Calculated properties

| Crystal | Symmetry | Case | Functional | Remark | Result |
|---|---|---|---|---|---|
| FeCo₅Ni₆ | Immm | - | PET-OMat-S (machine-learned potential) | - | Debye characteristic temperature from elastic data 479.0 K |
| LiCrGe₂O₆(001) slab | C2/c | 10.2 Å thin film | DFT-r2SCAN | - | maximum site-projected spin moment 2.502 μB |
| CsScMnBr6 | P312 | - | HISS | - | magnetic moment 0.56 Bohr magnetons per atom |
| MnFe₇ | I4/mmm | Cd dopant on a Mn site, 1 in every 4 substituted | DFT-r2SCAN | - | lattice parameter a 4.066 Å; lattice constant c 11.60 Å; average distance from the impurity site to the 8 nearest atoms 2.602 Å; relative change in mean atomic volume 4.041 % |
| LaAc | P4/mmm | - | DFT-PBEsol | doubtful: the cell and its end members may not have kept one structure | enthalpy of mixing ΔH_mix with respect to pure Fm3̄m actinium and Fm3̄m lanthanum 8.360 meV atom⁻¹ |
| Mn₃Co | P4/mmm | - | DFT-PBEsol | doubtful | longitudinal sound speed in the polycrystalline material 6.338 km/s; polycrystalline shear wave velocity 3.533 km/s; Debye characteristic temperature from elastic data 526.4 K |
| V₄Ni₂Pd | Cmmm | - | DFT-HSE06 | - | theoretical band gap 0.00 eV |
| CsMo₃S₃(0001) slab | P6₃/m | 8.8 Å thin film | SCAN+rVV10 | - | electron affinity (EA) 4.03 eV |